First-principles data

Within RPBE//rev-vdW-DF2, conversion of surface-bound cyclo[C(CHCH3)CHCHCHCHCH] to cyclo[C(CHCH2)CHCHCHCHCH] by O adatoms, with OH* as co-product, on Mo(110) is found to have a ΔE‡ from the separately adsorbed reactants of 1.20 eV.
the surface reaction HCOOH(ads) + O(ads) → HCOO(ads) + OH(ads) on Ru(0001) was studied in r²SCAN+rVV10//rev-vdW-DF2 (remark: the same calculation in rev-vdW-DF2 missed its lab check), where its ΔE‡ from the separately adsorbed reactants equals 0.54 eV.
the reaction RhCl* + H* → Rh* + HCl* on Rh(111) was studied in rev-vdW-DF2 (remark: this method missed its lab check; only an estimate, as no saddle converged), where its ΔE‡ from the separately adsorbed reactants equals 1.55 eV.